Simulation summary

r2SCAN+rVV10 gives the Pt(111)/Pca2_1-Hf₀.₅Zr₀.₅O₂(111)/Pt(111) junction in short circuit (6 cation planes thick, ordered alloy, fcc Pt strained to fit the film, abrupt single-domain model, polarization counted from cubic fluorite, with 1/2 H added for each outermost cation at its top interface, polarized toward the top interface) (remark: not checked against measurements; an electrode reconstructed) a normal component of the zero-field polarization for the geometry of the film's central layers, measured from centrosymmetric cubic fluorite of 29.9 μC/cm², an electric flux density D at mid-thickness of the film of 29.2 μC/cm² and a strain normal to the interface at the film's mid-thickness, taking bulk with the same in-plane lattice as zero of -0.1 %.